{"compound": "Sc3AlSe4Te2", "space_group": "#5", "method": "GGA-PBEsol", "remark": "doubtful", "CBM effective mass [m_0]": 0.45}
{"compound": "In2Al5GaB2P10", "space_group": "#8", "method": "GGA-PBEsol", "remark": "doubtful: the gap is so narrow that the bands may be inverted", "CBM effective mass [m_0]": 0.18}
{"compound": "InGaSeTe", "space_group": "#156", "method": "rVV10", "remark": "doubtful: it relaxed to a cell whose proportions differ from the given one's by over 8%", "CBM effective mass [m_0]": 0.22}
{"compound": "Ba4TeSeH4", "space_group": "#65", "method": "TASK", "CBM effective mass [m_0]": 0.54}
{"compound": "Ca3S5O", "space_group": "Imm2", "method": "HISS", "CBM effective mass [m_0]": 0.39}
{"compound": "Rb2GeClBr3", "space_group": "#71", "method": "optB88-vdW", "CBM effective mass [m_0]": 0.18}
{"compound": "SnSi5Ge8", "space_group": "#8", "method": "GGA-PBEsol", "remark": "doubtful: the gap is so narrow that the bands may be inverted", "CBM effective mass [m_0]": 0.23}
{"compound": "CaPb3O2Po2", "space_group": "Imma", "method": "r²SCAN", "CBM effective mass [m_0]": 0.28}